DFT results

[DFT (LDA)] parallel bilayer of SnS2 on H-MoTe2 in AbA BcA stacking, sites lettered from the bottom, anions in capitals, strained to a common lattice (remark: not checked against measurements): valence band edge Ev relative to the vacuum above the top surface = -5.569 eV, vacuum-aligned CBM (top-side vacuum reference) = -5.167 eV
[DFT-HSE06] zincite (ZnO), Mo at the Zn position, in its lowest form at each charge (remark: not checked against measurements): lowest principal value of the defect elastic dipole, q = +3, Fermi energy at the valence-band maximum (expansion positive) = 11.8 eV, intermediate principal value of the elastic dipole tensor (positive = expansive) for charge state +3, Fermi level at the VBM = 18.5 eV, largest eigenvalue of the defect force-dipole tensor at charge +3, with the Fermi level at the valence band edge (positive when the defect expands the lattice) = 18.8 eV
[scalar-relativistic LDA] an isolated pair of neutral Se and Ir atoms, lowest electronic state found, relative to the separate atoms (remark: not checked against measurements): interaction energy ΔE_int at 0.35 Å = 8933.1 eV, interaction energy ΔE_int at 0.4 Å = 6120.4 eV, interaction energy ΔE_int at 0.45 Å = 4317.4 eV, interaction energy ΔE_int at 0.5 Å = 3082.9 eV, interaction energy ΔE_int at 0.6 Å = 1609.4 eV, interaction energy ΔE_int at 0.7 Å = 900.2 eV
[DFT (LDA)] wurtzite GaN with Hf on 12.5% of the cation sites and compensating vacancies on 4.17% of the cation sites, stress-free, one quasi-random Ga40Hf6N48 cell, uniform polarization reversal through the layered hexagonal structure (remark: the same calculation in r2SCAN+rVV10 missed its lab check; real films switch at far lower fields): intrinsic coercive field from the maximum slope of the switching path, forward = 26.8 MV/cm, ideal coercive field from the steepest point of the switching energy profile, backward = 27.0 MV/cm
[HSE06 on r2SCAN+rVV10 geometries] parallel-stacked bilayer WSe2 in AbA BcB registry, under a vertical pressure of 8 GPa, sites lettered from the bottom, anions in capitals (remark: not checked against measurements): valence band edge Ev at the zone centre relative to the vacuum above the top surface = -5.000 eV, layer 1 character of the valence-band maximum (bottom layer = 1) = 46 %, layer 2 character of the valence-band maximum (bottom layer = 1) = 54 %, EC(K) − E_vac,top = -3.698 eV, CBM weight on layer 1 from the bottom = 100 %, CBM weight on layer 2 from the bottom = 0.00 %
[DFT-PBEsol] SrAu5 (space group P6/mmm), r2SCAN structure: ⟨vF⟩ = 9.51 ×10⁵ m/s
[one-shot HSE06 on r2SCAN+rVV10 orbitals and geometries] unsupported 5-cation-layer ZrO2 (111) slab cleaved from the cubic Fm-3m phase, with 2 H2O taken up on each face per 45 Å² cell (remark: not checked against measurements): relative energy of the parent bulk polymorph, referenced to bulk monoclinic P21/c = 174.4 meV per cation
[HSE06 on r2SCAN geometries] amorphous ternary oxide containing gallium and zinc in a mole ratio of 1 to 5, O atom (bonded to 4 Zn at 1.93 to 2.07 Å), defect-free, quenched sample 2 (remark: such values missed their lab check; a learned potential made the glass): C_Q(¹⁷O) = -3.34 MHz
[r2SCAN on HSE06 geometries] bixbyite In2O3 (space group Ia-3), Al on In's site, charge +1, spin 1/2, on the In site with 6 O at a mean 2.19 Å, about C2 symmetry, nucleus: In with 6 O at 2.13 to 2.25 Å, 4.21 Å from the atom with the most spin, mean of 2 alike (remark: the isotropic part lacks core polarization): A_iso(¹¹⁵In) = -10.4 MHz, axial hyperfine parameter b for indium-115 (with A∥ = a + 2b) = 0.34 MHz
[LAK on r2SCAN geometries] low-density a-InGaZnO4 (ρ = 5.53 g/cm³), Ga atom (bonded to 4 O; 2.77 Å from the defect) at interstitial H (charge +1; as a hydroxyl; nearest metals Ga at 2.4 Å, In at 2.7 Å, Ga at 2.8 Å, Zn at 2.9 Å and In at 3.5 Å) (remark: such values missed their lab check; a learned potential made the glass): gallium-71 quadrupolar coupling C_Q = 13.5 MHz
[DFT-HSE06] o-HfO2 (space group Pca2_1), S interstitial migration, path: the lowest for long-range travel along one line, charge -2 (remark: a rival form or path lies close; not checked against measurements): lowest eigenvalue of the saddle-point elastic dipole tensor relative to the orientation-averaged ground state (positive for lattice expansion) = -10.8 eV, middle principal value of the elastic dipole difference between the transition state and the orientational average of the ground state, positive for expansion = 0.6 eV, largest eigenvalue of ΔPij = Pij(saddle) − ⟨Pij(ground state)⟩ averaged over orientations (positive for lattice expansion) = 7.9 eV
[PBE0-D3(BJ)//ωB97X-D3(BJ)] the gas-phase ion-pair formation e⁻ + TiF(OH)3 → TiF(OH)2⁺ + OH⁻ + e⁻ (remark: not checked against measurements): thermochemical threshold Eth(0 K) = 10.77 eV
[r2SCAN with HSE06 band edges] CuAu-ordered GaAlAs2 (space group P-4m2), interstitial W, an ordered alloy (remark: a lower state may be missing; such peaks were too low in GaN): PL band maximum ħω_max for radiative capture of a CBM electron in charge state +1 = 0.80 eV
[RPBE at r2SCAN's lattice] 4H-SiC, complex of F at the C position and a C vacancy, 4H polytype, charge +3, C1 symmetry, atom: the defect's F, with 2 Si as neighbours: Einstein wavenumber ν̃_E in the stiffest direction with the remaining atoms held fixed = 286 cm^-1
[r2SCAN-D4//PBE0-D3(BJ)] the gas-phase reaction RuCp(allyl)(CO) + H2 → Ru(allyl)H(CO) + CpH (remark: not checked against measurements; the saddle lies below the separated products; oxidative addition wasn't searched): one-step activation enthalpy at 298 K relative to the separated reactants = 175.6 kJ/mol
[DFT-r2SCAN] amorphous In-Ga-Zn oxide (In:Ga:Zn = 1:2:1), O atom (bonded to 1 In and 2 Ga at 1.81 to 2.13 Å), defect-free, quenched sample 1 (remark: such values missed their lab check; a learned potential made the glass; the sign means little, as η is near 1): C_Q(¹⁷O) = 5.33 MHz, electric-field-gradient (EFG) asymmetry η = 0.90